Simulation summary

CuGaI<sub>4</sub> in No. 82, P = 1.5 GPa
functional: DFT (PBEsol)
lowest optical phonon at the zone centre (negative if imaginary): 46.48 cm⁻¹